tetragonal Sr₂MnO₃Cl(100) surface (space group P4/nmm), thickness t = 3.9 Å by r2SCAN+rVV10 -> E_vac − E_CBM 3.98 eV
ordered Mg₀.₂Cd₀.₈O, (001)-cut slab, around 9 Å in thickness by DFT-LDA -> E_vac − E_CBM 5.09 eV
orthorhombic CsHg₂GaSe₄ (cesium mercury gallium selenide) (space group I222), (001) surface plane, thickness t = 13.7 Å by GGA-PBEsol -> E_vac − E_CBM 4.09 eV
monoclinic ordered Si₀.₅Sn₀.₅(100) surface (space group C2), 8.5 Å slab, dangling bonds saturated with H by HSE06 hybrid DFT -> E_vac − E_CBM 3.05 eV
monoclinic ordered In₀.₂₅Al₀.₇₅P(010) surface (space group Cm), thickness t = 3.9 Å by HISS -> E_vac − E_CBM 3.43 eV
tetragonal NiAlS₂ (nickel aluminum sulfide) (space group I4̄2d), (110) surface plane, thickness t = 3.7 Å by mBEEF -> E_vac − E_CBM 4.54 eV
monoclinic ordered Rb₀.₅K₀.₅BiO₂(100) surface (space group C2), thickness t = 16.3 Å by HSE06 hybrid DFT -> E_vac − E_CBM 2.63 eV
hexagonal KLiS (potassium lithium sulfide) (space group P6₃/mmc), (112̄0) surface plane, thickness t = 8.3 Å by HSE06 hybrid DFT -> E_vac − E_CBM 1.49 eV
Bi₂In₂Sb₂Te₉, 2D sheet by TASK -> E_vac − E_CBM 4.43 eV
tetragonal Sr₃Ga₂O₆ (strontium gallium oxide) (space group I4/mmm), (101) surface plane, thickness t = 7.6 Å by GGA-PBEsol -> E_vac − E_CBM 3.40 eV
YBiO2I2 (space group P4mm), sheet, 3 layers by r2SCAN+D3(BJ) (remark: doubtful) -> E_vac − E_CBM 4.96 eV
trigonal CsCdBiBr₆ (cesium cadmium bismuth bromide) (space group P312), (112̄0) surface plane, thickness t = 3.6 Å by GGA-PBEsol -> E_vac − E_CBM 3.84 eV
InP, (110) film, about 10 Å thick by DFT-LDA -> E_vac − E_CBM 4.40 eV
rhombohedral MgHfAs₂ (magnesium hafnium arsenide) (space group R3m), (112̄0) surface plane, thickness t = 7.6 Å by HSE06 hybrid DFT -> E_vac − E_CBM 4.05 eV
perovskite lanthanum yttriate(100) surface, thickness t = 12.1 Å by DFT-LDA -> E_vac − E_CBM 2.39 eV
orthorhombic ZrGeSSe₃ (space group Cmc2₁), 2D sheet, 1-layer by SG4 -> E_vac − E_CBM 4.01 eV
PbSe (space group P63/mmc), (10-10) surface, 14.6 Å film by optB86b-vdW -> E_vac − E_CBM 4.51 eV; vs experiment: PbSe (Fm-3m): electron affinity = 4.2 eV
monoclinic CsHgFCl₂(010) surface (space group P2₁/m), thickness t = 4.5 Å by sX-LDA (remark: doubtful: the cells may differ in a second way, such as a distortion that only some of them made, so their differences needn't come from the stated change) -> E_vac − E_CBM 2.89 eV
trigonal CsLiSnCl₆ (cesium lithium tin chloride) (space group P312), (112̄0) surface plane, thickness t = 9.8 Å by GGA-PBEsol -> E_vac − E_CBM 5.06 eV
trigonal SrCa₂Te₃ (strontium calcium telluride) (space group P3̄m1), (112̄0) surface plane, thickness t = 13.6 Å by GAM -> E_vac − E_CBM 2.68 eV
tetragonal SrTe₂ (strontium telluride) (space group I4/mcm), (100) surface plane, thickness t = 3.5 Å by r2SCAN meta-GGA -> E_vac − E_CBM 3.66 eV
rhombohedral ordered PbS₀.₂Te₀.₈(112̄0) surface (space group R3̄m), thickness t = 9.0 Å by GGA-PBEsol -> E_vac − E_CBM 3.87 eV
AgF2 (space group I4/mcm), (100) surface, 8.3 Å film by r2SCAN meta-GGA -> E_vac − E_CBM 7.25 eV
hexagonal KZnSb (potassium zinc antimonide) (space group P6̄m2), (112̄0) surface plane, thickness t = 9.0 Å by HSE06 hybrid DFT -> E_vac − E_CBM 2.52 eV
orthorhombic MgCdZnSe₃ (magnesium cadmium zinc selenide) (space group Imm2), (010) surface plane, thickness t = 6.2 Å by SCAN+rVV10 -> E_vac − E_CBM 3.72 eV
monoclinic Cu₂ZnSiSSe₃(010) surface (space group Cm), thickness t = 11.5 Å by r2SCAN+rVV10 -> E_vac − E_CBM 4.00 eV
trigonal Na₆OTe₂(101̄0) surface (space group P3̄m1), thickness t = 17.6 Å by r2SCAN+D4 -> E_vac − E_CBM 2.91 eV
tetragonal Al₂CS(110) surface (space group I4̄2d), thickness t = 10.6 Å by HISS -> E_vac − E_CBM 3.43 eV
trigonal ordered NaNbSe₁.₅S₀.₅(112̄0) surface (space group P3m1), thickness t = 5.2 Å by r2SCAN meta-GGA -> E_vac − E_CBM 4.05 eV
tetragonal La₂Mn₂O₃Se₂(100) surface (space group I4/mmm), thickness t = 4.0 Å by r2SCAN meta-GGA (remark: not the ground state) -> E_vac − E_CBM 3.11 eV
tetragonal CsPbCl₂Br(100) surface (space group P4/mbm), thickness t = 7.7 Å by SCAN+rVV10 -> E_vac − E_CBM 3.18 eV
rhombohedral SnGeO₃ (space group R3̄), 2D sheet, thickness of 2 layers by HISS -> E_vac − E_CBM 2.32 eV